Simulation summary

formula; space group; system; functional; remark; surface formation energy [J/m^2]
Ga2AlSb3; P3m1; (11-20) facet, 8.6 Å thick film; PBEsol+D3(BJ); doubtful: it includes the strain energy of another functional's geometry; 0.85